tetragonal Hf3Rh2Pd (P4/mmm) | DFT (r2SCAN) | shear modulus: 24.8 GPa | modulus of elasticity: 71.2 GPa | transverse contraction ratio: 0.43 | crystal density: 13.4 g/cm^3 | hydrostatic bulk modulus: 179 GPa | A^U: 10
rhombohedral boron carbide (R-3m) | DFT (r2SCAN) | shear modulus: 189 GPa | modulus of elasticity: 446 GPa | transverse contraction ratio: 0.18 | crystal density: 2.49 g/cm^3 | hydrostatic bulk modulus: 234 GPa | A^U: 0.19 [measured: shear modulus = 184 GPa (B4C type), Young's modulus = 445 GPa, Poisson's ratio = 0.17 (298 K), density = 2.5 g/cm³ (fibre), bulk modulus = 248 GPa]
AgAu4Zn5 (P4/mmm) | DFT (r2SCAN) | shear modulus: 22.4 GPa | modulus of elasticity: 63.6 GPa | transverse contraction ratio: 0.42 | crystal density: 13 g/cm^3 | hydrostatic bulk modulus: 130 GPa | A^U: 13
triclinic C5H6N3Br (P-1) | r²SCAN+rVV10 | shear modulus: 4.3 GPa | modulus of elasticity: 11.4 GPa | transverse contraction ratio: 0.32 | crystal density: 1.94 g/cm^3 | hydrostatic bulk modulus: 9.8 GPa | A^U: 8.2
rhombohedral Zr5Ga2C3 (R-3m) | DFT (r2SCAN) | shear modulus: 104 GPa | modulus of elasticity: 253 GPa | transverse contraction ratio: 0.21 | crystal density: 6.46 g/cm^3 | hydrostatic bulk modulus: 146 GPa | A^U: 0.06
orthorhombic TeO3 (tellurium trioxide) (Pnna) | DFT (r2SCAN) | shear modulus: 47.9 GPa | modulus of elasticity: 121 GPa | transverse contraction ratio: 0.27 | crystal density: 5.63 g/cm^3 | hydrostatic bulk modulus: 76.8 GPa | A^U: 1.5 [measured: TeO3 (amorphous): density = 5075 kg/m³]
hexagonal LaZrZn4 (P6/mmm) | DFT (r2SCAN) | shear modulus: 49.7 GPa | modulus of elasticity: 124 GPa | transverse contraction ratio: 0.25 | crystal density: 6.75 g/cm^3 | hydrostatic bulk modulus: 80.7 GPa | A^U: 0.22
Y2Pd9Sb (P4/mmm) | DFT (r2SCAN) | shear modulus: 59.9 GPa | modulus of elasticity: 158 GPa | transverse contraction ratio: 0.32 | crystal density: 10.3 g/cm^3 | hydrostatic bulk modulus: 146 GPa | A^U: 0.26
monoclinic CuWO3F2 (P21/m) | DFT (r2SCAN) | shear modulus: 47.0 GPa | modulus of elasticity: 119 GPa | transverse contraction ratio: 0.26 | crystal density: 6.23 g/cm^3 | hydrostatic bulk modulus: 73.9 GPa | A^U: 2.8
tetragonal Y2RuRh3Si4 (P-4m2) | DFT (r2SCAN) | shear modulus: 97.9 GPa | modulus of elasticity: 245 GPa | transverse contraction ratio: 0.25 | crystal density: 7.11 g/cm^3 | hydrostatic bulk modulus: 164 GPa | A^U: 0.15
cubic TaRhGe (F-43m) | DFT (r2SCAN) | shear modulus: 78.9 GPa | modulus of elasticity: 209 GPa | transverse contraction ratio: 0.33 | crystal density: 11.3 g/cm^3 | hydrostatic bulk modulus: 200 GPa | A^U: 0.45
tetragonal YCoNiSi2 (I-4m2) | DFT (r2SCAN) | shear modulus: 94.9 GPa | modulus of elasticity: 233 GPa | transverse contraction ratio: 0.23 | crystal density: 5.90 g/cm^3 | hydrostatic bulk modulus: 144 GPa | A^U: 0.09
trigonal RbNaHfF6 (P-31c) | DFT (r2SCAN) | shear modulus: 9.4 GPa | modulus of elasticity: 24.7 GPa | transverse contraction ratio: 0.31 | crystal density: 3.90 g/cm^3 | hydrostatic bulk modulus: 20.6 GPa | A^U: 1.3
Ce3Ni6Si2 (Im-3m) | DFT (r2SCAN) | shear modulus: 51.0 GPa | modulus of elasticity: 132 GPa | transverse contraction ratio: 0.29 | crystal density: 8.16 g/cm^3 | hydrostatic bulk modulus: 107 GPa | A^U: 0.24
cubic TiIr2Zn (Fm-3m) | DFT (r2SCAN) | shear modulus: 119 GPa | modulus of elasticity: 308 GPa | transverse contraction ratio: 0.29 | crystal density: 14.7 g/cm^3 | hydrostatic bulk modulus: 250 GPa | A^U: 0.33
tetragonal TaMo2B2 (P4/mbm) | DFT (r2SCAN) | shear modulus: 185 GPa | modulus of elasticity: 459 GPa | transverse contraction ratio: 0.24 | crystal density: 11.1 g/cm^3 | hydrostatic bulk modulus: 298 GPa | A^U: 0.05
trigonal Rh3Cu2Sb (P-3m1) | DFT (r2SCAN) | shear modulus: 61.1 GPa | modulus of elasticity: 166 GPa | transverse contraction ratio: 0.36 | crystal density: 11 g/cm^3 | hydrostatic bulk modulus: 201 GPa | A^U: 3.2
tetragonal Y2MnPd9 (P4/mmm) | DFT (r2SCAN) | shear modulus: 51.9 GPa | modulus of elasticity: 139 GPa | transverse contraction ratio: 0.34 | crystal density: 10 g/cm^3 | hydrostatic bulk modulus: 143 GPa | A^U: 0.87
hexagonal HoPdSn (P-62m) | DFT (r2SCAN) | shear modulus: 49.0 GPa | modulus of elasticity: 127 GPa | transverse contraction ratio: 0.30 | crystal density: 10.1 g/cm^3 | hydrostatic bulk modulus: 106 GPa | A^U: 0.38
orthorhombic Ta6W5Ru (Immm) | DFT (r2SCAN) | shear modulus: 102 GPa | modulus of elasticity: 271 GPa | transverse contraction ratio: 0.33 | crystal density: 17.6 g/cm^3 | hydrostatic bulk modulus: 263 GPa | A^U: 0.11
Ti2Ir3In2 (R-3m) | DFT (r2SCAN) | shear modulus: 71.5 GPa | modulus of elasticity: 188 GPa | transverse contraction ratio: 0.32 | crystal density: 12.4 g/cm^3 | hydrostatic bulk modulus: 172 GPa | A^U: 0.10
monoclinic Hf2Ti3C4 (C2/m) | DFT (r2SCAN) | shear modulus: 153 GPa | modulus of elasticity: 366 GPa | transverse contraction ratio: 0.20 | crystal density: 8.26 g/cm^3 | hydrostatic bulk modulus: 202 GPa | A^U: 0.08
SrI2 (Pnma) | r²SCAN+rVV10 | shear modulus: 9.4 GPa | modulus of elasticity: 24.1 GPa | transverse contraction ratio: 0.29 | crystal density: 4.47 g/cm^3 | hydrostatic bulk modulus: 18.7 GPa | A^U: 0.44 [measured: SrI2 (Pbca): density = 4549 kg/m³ (298 K)]
monoclinic Co5Ni (C2/m) | DFT (r2SCAN) | shear modulus: 98.6 GPa | modulus of elasticity: 256 GPa | transverse contraction ratio: 0.30 | crystal density: 9.10 g/cm^3 | hydrostatic bulk modulus: 209 GPa | A^U: 1.7